{"compound": "monoclinic HfO₂(1̄11) with hydroxyl coverages of 2.3 OH/nm² (terminal) and 2.3 OH/nm² (bridging)", "system": "reaction O-H* + SiMe3(OMe) → O-SiMe3* + MeOH (first ligand exchange), 1.31 nm² cell", "method": "rev-vdW-DF2//r²SCAN+rVV10", "remark": "r2SCAN+rVV10 missed its lab check on barriers; the barrier may be largely the molecule's release from another site; the saddle covers only part of the step", "activation energy from the adsorbed state [eV]": 0.87, "transition state energy with respect to the isolated reactants [eV]": -0.23, "reverse barrier from the adsorbed products [eV]": 0.68, "overall activation energy, largest rise from any state to a later one, with desorption included [eV]": 1.17}
{"compound": "Si(100)-(2×1):H with one H per dimer atom", "system": "reaction hexyne → C6H10* (in which the surface's Si-Si bond parts; hexyne = 3-hexyne), 1.18 nm² cell", "method": "rev-vdW-DF2//r²SCAN+rVV10", "remark": "r2SCAN+rVV10 missed its lab check on barriers", "activation barrier from the adsorbed state [eV]": 1.68, "TS energy relative to separated reactants [eV]": 1.30}
{"compound": "methylated amorphous SiO2 (a model of SiOCH), with 2.8 Si-CH3 and 1.4 OH per nm²", "system": "reaction C5H9O2* + H2 → tBuCOOH + H* at a full inhibitor layer of pivalic acid (bound by tBuCOOH + OH* → C5H9O2* + H2O; 0.7 per nm²), 1.45 nm² cell", "method": "r²SCAN+rVV10", "remark": "this method missed its lab check on layers' densities and losses; one patch of a glass that a learned potential made; the slab may have a lower form", "activation barrier from the adsorbed state [eV]": 1.74, "TS energy relative to separated reactants [eV]": 1.66, "reaction energy with the products still adsorbed, referenced to the separated reactants [eV]": 0.82, "overall energy change of reaction from isolated reactants to isolated products [eV]": 1.22, "E_des of the gaseous product [eV]": 0.40}
{"compound": "amorphous Al2O3 with 7.2 OH per nm², carrying the product of Mo(cht)(CO)3 → Mo(cht)(CO)2* + CO", "system": "reaction Mo(cht)(CO)2* + H2 → MoH(CO)2(cht·H)*, 1.11 nm² cell", "method": "HSE06-D3(BJ)//r²SCAN+rVV10", "remark": "not checked against measurements; a higher saddle may lie on the way; one patch of a glass that a learned potential made; the slab has a lower form", "activation barrier from the adsorbed state [eV]": 1.31, "TS energy relative to separated reactants [eV]": 1.16}
{"compound": "amorphous Si3N4 with 4.3 F and 4.3 NH per nm²", "system": "reaction F* + RuO4 → RuO4F* (bound by one of its O in the place of that F), 1.16 nm² cell", "method": "r²SCAN+rVV10", "remark": "this method missed its lab check on barriers; a higher saddle may lie on the way; its edge-sharing tetrahedra may be unusually reactive; one patch of a glass that a learned potential made; the slab has a lower form", "activation barrier from the adsorbed state [eV]": 1.40, "TS energy relative to separated reactants [eV]": 0.82}
{"compound": "otherwise H-covered Si(001)-2×1", "system": "reaction GeCl4(g) → GeCl3* + Cl* (dissociative adsorption) at neighbouring atoms of two dimers in one row (bare Ge and bare Ge), 2.36 nm² cell", "method": "r²SCAN+rVV10", "remark": "this method missed its lab check on barriers; a lower path may exist", "activation energy from the adsorbed state [eV]": 0.18, "transition state energy with respect to the isolated reactants [eV]": -0.19, "ΔE‡_rev [eV]": 2.48, "effective energy barrier (largest climb from any state to any later state on the path) [eV]": 0.18}